With DFT (PBEsol), we obtain for the neutral Pb_{Te} defect in PbTe₂ (Pa3̄) (24-atom supercell, Pb-rich conditions) an E_f of 0.5 eV.
With HSE06 hybrid DFT, we obtain for the neutral V_{Ga} defect in SrAg₃Ga (I4mm) (25 atoms per supercell, pure elements as reference) (remark: doubtful: it includes the strain energy of another functional's geometry) an E_f of -0.3 eV.
Calculations on the neutral V_{Ga} defect in Ta₅GaB₂ (Fmmm) (32 atoms per supercell, pure elements as reference) with vdW-DF-cx (remark: doubtful: it includes the strain energy of another functional's geometry) yield an E_f of 4.2 eV.
With HSE06 hybrid DFT, we obtain for a neutral Ga vacancy (site 2 of 3) in Ga5AlP4Sb2 (Pmm2) (48-atom cell, from the pure elements) (remark: doubtful: it includes the strain energy of another functional's geometry) an E_f of 3.2 eV.